* MgZn3O4 (space group P3m1), (11-20) surface, 4.9 Å film: r2SCAN+rVV10 conduction band minimum below the vacuum level 3.66 eV
* LiAlH4 (space group P-43m), (110) surface, 11.3 Å film: HSE06 hybrid DFT conduction band minimum below the vacuum level 2.95 eV
* Bi2Sb2Se3Te3 (space group Cm), (010) surface, 8.4 Å film: r2SCAN+D3(BJ) conduction band minimum below the vacuum level 4.09 eV
* GeSSeSn(11-20) (space group R3m, No. 160), 6.0 Å slab: PBE0@PBE conduction band minimum below the vacuum level 3.69 eV
* AsGa2N(11-20) (space group R3m, No. 160), 3.6 Å slab: DFT (PBEsol) conduction band minimum below the vacuum level 3.45 eV
* indium mononitride (InN) (space group F-43m, No. 216), (1 1 0) surface, 7.1 Å slab: BLYP conduction band minimum below the vacuum level 4.40 eV; vs expt.: InN (P63mc): electron affinity = 5.8 eV (approximate value)
* PbSnSSe (space group R3m), (11-20) surface, 6.3 Å film: DFT-LDA conduction band minimum below the vacuum level 4.11 eV
* C2Cs2Pt(11-20) (space group P-3m1, No. 164), 8.6 Å slab: HSE06@PBE conduction band minimum below the vacuum level 1.46 eV